DFT results

compound  system  method  remark  result
P21/c HfO2 with 6.25% Sr on the cation sublattice, 3.12% compensating vacancies on the O sublattice and sequential dopant filling of adjacent (010) cation planes (indexed in the polar cell)  stress-free, Hf30Sr2O62 cell  HSE  not checked against measurements  theoretical band-gap energy (counting any defect levels) 5.77 eV
O at the Σ7 (111) twist grain boundary in fcc Cu  interstitial, 2.58 solute atoms per nm²  LAK + Landauer transport  the same calculation in r2SCAN missed its lab check on pure metals' clean boundaries; the solute changed the boundary's structure; may not be converged  ΔRA relative to the clean boundary 0.32 fΩ m²; resistance–area product (RA) 0.425 fΩ m²; mean electron reflection probability 32.1 %; Landauer G/A 0.7566 ×10¹⁵ S/m²
dissociation of adsorbed CH3CH2CHC into adsorbed CH3CHCHC and H on Mo(110)  -  rev-vdW-DF2  not checked against measurements  surface reaction energy ΔE, each adsorbate in its own cell -0.54 eV
aqueous half-reaction [Fe(OH)(H2O)5]²⁺ + e⁻ ⇌ [Fe(OH)(H2O)5]⁺  -  PBE0-D3(BJ)/SMD//B3LYP-D4 with 12 explicit outer waters  the method's mean absolute error on like measurements is 0.19 V  standard electrode potential relative to the standard hydrogen electrode (SHE) 0.61 V
bare Mo(110) vs. amorphous Si3N4 (4.3 nm⁻² NH2, 4.3 nm⁻² NH)  initial uptake of Mo(CO)6 after the inhibitor methanesulfonic acid (100 Pa; a layer with a one-molecule gap in each cell wherever it stays), precursor at 10 Pa  transition-state theory on optB88-vdW//r²SCAN+rVV10 (no better than guessing on published processes)  r2SCAN+rVV10 missed its lab check on sticking probabilities; first steps on ideal surfaces, not a film's selectivity; one patch of a glass that a learned potential made; the limits are for a further step that takes 1 s or no time; the slab has a lower form; this approach missed its lab check on selectivity; uptake on Mo(110) may be too low; uptake on Si3N4 may be too high  lower limit of log10 r_uptake(Mo(110)) − log10 r_uptake(Si3N4) at 150 °C -0.2; lower limit of log10 r_uptake(Mo(110)) − log10 r_uptake(Si3N4) at 250 °C -0.7; upper bound of log_10(r_Mo(110)/r_Si3N4), r = uptake rate, at 150 °C 1.1; upper bound of log_10(r_Mo(110)/r_Si3N4), r = uptake rate, at 250 °C 0.3
a-In-Ga-O (cation ratio In:Ga = 3:1)  O atom (bonded to 2 In and 2 Ga; to 3 In and 1 Ga without the defect; 2.39 Å from the defect) at interstitial H (charge -1; as H on metal; nearest metals In at 1.7 Å, Ga at 2.3 Å, In at 3.0 Å, Ga at 3.2 Å and Ga at 3.2 Å)  HSE06 on r²SCAN geometries  such values missed their lab check; a learned potential made the glass; the structure isn't a minimum in HSE06; usually not the lowest form at this charge; includes a lasting rearrangement of the glass  C_Q (e²qQ/h) of ¹⁷O -2.03 MHz
AlN  native N interstitial (N_i), charge 0, spin 1/2, about Cs symmetry, nucleus: N with 1 N at 1.36 Å and 2 Al at 1.83 to 1.84 Å, part of the defect and with the most spin  HSE  -  site-projected net spin of p character (PAW sphere) 0.405 electrons
[Cu(C5H7O2)(OH)]⁻(aq)  T-shaped, singlet, ligand bound by 2 carbonyl O; ligand, in any protonation state: acetylacetonate  B3LYP-D4/C-PCM with no outer waters  -  oxygen–hydrogen bond length for the most positive hydrogen 0.967 Å; ZPE correction 321.5 kJ/mol; copper coordination number (CN) 3